Q: What does PBEsol on HSE06 geometries give for N on O's site next to a vacancy of In in bixbyite In2O3 (space group Ia-3) (charge 0, spin 1, on the In site with 6 O at a mean 2.19 Å, about C1 symmetry, nucleus: In with 5 O at 2.13 to 2.17 Å and 1 N at 2.50 Å, 2.5 Å from the atom with the most spin)?
A: The ¹¹⁵In nuclear quadrupole coupling constant is 183 MHz and the Voronoi atomic spin population ρ is 0.038 electrons.